Simulation summary

According to r²SCAN, CuGe (P63/mmc) has a resistivity × MFP, worst axis of 8.74 ×10⁻¹⁶ Ω m².
According to r²SCAN, VGaAl (#139) has a resistivity × MFP, worst axis of 65.4 ×10⁻¹⁶ Ω m².
At the r²SCAN level, κ-Zr9Mo4O3 shows a resistivity × MFP, worst axis of 40.5 ×10⁻¹⁶ Ω m².
According to r2SCAN+rVV10, Y4RhTe2S (P2/m) has a resistivity × MFP, worst axis of 34.4 ×10⁻¹⁶ Ω m².
According to r2SCAN+rVV10, Ba8Pd2Cu (#12) has a resistivity × MFP, worst axis of 75.5 ×10⁻¹⁶ Ω m² and a transport spin polarization of -11 %.
At the r²SCAN level, LaRh3Si2 (P6/mmm) shows a resistivity × MFP, worst axis of 41.7 ×10⁻¹⁶ Ω m².
At the r²SCAN level, CaAg4Al (#65) shows a resistivity × MFP, worst axis of 16.1 ×10⁻¹⁶ Ω m².
At the r²SCAN level, Mg14HfCu (#38) shows a resistivity × MFP, worst axis of 34.9 ×10⁻¹⁶ Ω m².
At the r²SCAN level, ZrTi2Ga2 (#127) shows a resistivity × MFP, worst axis of 37.2 ×10⁻¹⁶ Ω m².
According to r²SCAN, Nb5Rh4Pt (#123) has a resistivity × MFP, worst axis of 8.63 ×10⁻¹⁶ Ω m².
At the r2SCAN+rVV10 level, AgBi3 (#44) shows a resistivity × MFP, worst axis of 19.7 ×10⁻¹⁶ Ω m².
According to r²SCAN, Ti4CuZn5 (P4/mmm) has a resistivity × MFP, worst axis of 25.4 ×10⁻¹⁶ Ω m² and a transport spin polarization of 3 %.
According to r²SCAN, SnVS2 (#166) has a resistivity × MFP, worst axis of 59.2 ×10⁻¹⁶ Ω m².
At the r²SCAN level, Ca3NiSi2 (Pnma) shows a resistivity × MFP, worst axis of 106 ×10⁻¹⁶ Ω m².
According to r2SCAN+rVV10, HgBiSb (#12) has a resistivity × MFP, worst axis of 44.2 ×10⁻¹⁶ Ω m².
According to r²SCAN, Mg3AuZn2 (#65) has a resistivity × MFP, worst axis of 10.1 ×10⁻¹⁶ Ω m².
At the r²SCAN level, PdPtAu14 (Amm2) shows a resistivity × MFP, worst axis of 13.2 ×10⁻¹⁶ Ω m².
According to r²SCAN, MgPd4Ag (C2/m) has a resistivity × MFP, worst axis of 16.7 ×10⁻¹⁶ Ω m².
At the r²SCAN level, Cr2IrC (#194) shows a resistivity × MFP, worst axis of 19.2 ×10⁻¹⁶ Ω m².
According to r²SCAN, La3Pd7Ga2 (#139) has a resistivity × MFP, worst axis of 24.7 ×10⁻¹⁶ Ω m².
At the r²SCAN level, Fe2Pt (#12) shows a resistivity × MFP, worst axis of 14.0 ×10⁻¹⁶ Ω m² and a transport spin polarization of 73 %.
At the r²SCAN level, La4ZnSn8 (#25) shows a resistivity × MFP, worst axis of 109 ×10⁻¹⁶ Ω m².
At the r²SCAN level, Y5Mg4Ru (#123) shows a resistivity × MFP, worst axis of 19.8 ×10⁻¹⁶ Ω m² and a transport spin polarization of -7 %.
According to r²SCAN, Hf3Zr3IrSb2 (#189) has a resistivity × MFP, worst axis of 52.2 ×10⁻¹⁶ Ω m².
At the r²SCAN level, MgTi4S8 (#12) shows a resistivity × MFP, worst axis of 214 ×10⁻¹⁶ Ω m².
According to r²SCAN, TiAuIn (#194) has a resistivity × MFP, worst axis of 28.2 ×10⁻¹⁶ Ω m².
At the r²SCAN level, La2Mg (#139) shows a resistivity × MFP, worst axis of 21.9 ×10⁻¹⁶ Ω m² and a transport spin polarization of 22 %.
According to r²SCAN, Ni15SnGe4 (#123) has a resistivity × MFP, worst axis of 53.3 ×10⁻¹⁶ Ω m² and a transport spin polarization of 10 %.
At the r²SCAN level, Ni7Ga2Ge2 (#187) shows a resistivity × MFP, worst axis of 65.7 ×10⁻¹⁶ Ω m².
At the r²SCAN level, LaHfTaIr2 (#119) shows a resistivity × MFP, worst axis of 25.6 ×10⁻¹⁶ Ω m².
At the r²SCAN level, Y3Fe2Ru4 (#2) shows a resistivity × MFP, worst axis of 25.7 ×10⁻¹⁶ Ω m² and a transport spin polarization of -14 %.
According to r²SCAN, La2Pd4InGa (P-3m1) has a resistivity × MFP, worst axis of 32.1 ×10⁻¹⁶ Ω m².